First-principles data

Task: estimate the LDA result for AlAsGaSb in P3m1.
Answer: wavenumber of the lowest-lying optical phonon at the Brillouin zone centre (negative if imaginary) 46.45 cm⁻¹